Computed values

r²SCAN run on TiCuGeAs (P4/nmm) finished: bulk modulus = 123 GPa
r²SCAN run on Y₄HfN₅ (C2/m, No. 12) finished: bulk modulus = 187 GPa